Computed values

With r2SCAN+rVV10, we obtain for NH3 on an unpassivated rutile GeO2(110) surface (coverage 0.93 per nm², intact) a deformation energy of the surface of 0.48 eV, a deformation energy of the adsorbate of 0.03 eV, an interaction energy of the deformed adsorbate and surface of -2.46 eV, a nonlocal dispersion term of the adsorption energy of -0.19 eV, a zero-point energy change on adsorption of 0.15 eV and a highest harmonic wavenumber of the adsorbate of 3559 cm-1.